Within HSE, the N–Sr complex (N_O–Sr_Hf) in m-HfO₂ (ground-state structure at each charge state q) (remark: not checked against measurements) is found to have an Ω_rel for q = +3 with E_F at the valence-band maximum of 14.1 Å3, a relaxation volume in charge state +3 with the Fermi level at the conduction band minimum of 14.3 Å3, a rate of change of the formation energy with equibiaxial tensile strain in (001), charge +3, Fermi level at the top of the valence band of -236 meV/% and a strain derivative of the defect formation energy under uniaxial tension along [100], charge state +3, Fermi level at the VBM of -40 meV/%.
Within HSE, the Li–S complex (Li_Ga–S_N) in wurtzite GaN in P6₃mc, hexagonal (ground-state structure at each charge state q) (remark: not checked against measurements) is found to have an Ω_rel for q = -1 with E_F at the valence-band maximum of 10.8 Å3, a relaxation volume in charge state -1 with the Fermi level at the conduction band minimum of 4.7 Å3, a rate of change of the formation energy with equibiaxial tensile strain in (001), charge -1, Fermi level at the top of the valence band of -176 meV/%, a rate of change of the formation energy with uniaxial-stress tensile strain along [100], q = -1, Fermi energy at the valence band edge, lowest value over orientations of -66 meV/% and a max ∂E_form/∂ε for [100] uniaxial stress, tension positive, maximum taken over orientations, charge state q = -1, ε_F = VBM of -56 meV/%.